1. w-AlN, Vac_N–C_N complex, charge +1, spin 1/2, about Cs symmetry, nucleus: Al with 4 N at 1.87 to 1.91 Å, 2.98 Å from the atom with the most spin, mean of 2 alike: PBEsol on HSE06 geometries (remark: the sign means little, as η is near 1) quadrupole coupling constant CQ(²⁷Al) -2.95 MHz
2. alpha-Al2O3 in R-3c, C_O center, charge +1, spin 1/2, about C1 symmetry, nucleus: Al with 6 O at 1.83 to 1.97 Å, 2.92 Å from the atom with the most spin: PBEsol on HSE06 geometries (remark: this charge is never the stable one) quadrupole coupling constant CQ(²⁷Al) 4.79 MHz, net spin within the atom's Voronoi cell 0.007 electrons